- CaIn₂Ir₂ in I4/mmm, #139, I4/mmm starting geometry: MACE-MPA-0 (machine-learned potential) V/N 22.2 Å³/atom
- Cd₂PbS₃ in P3̄m1, #164: B3PW91 V/N 22.4 Å³/atom
- Al₃AuGe₂In₃ in P6̄2m, #189: MACE-MPA-0 (machine-learned potential) V/N 20.9 Å³/atom
- AgCu₆Ni₂Sn₃ in Imm2, #44: DFT-PBEsol V/N 13.9 Å³/atom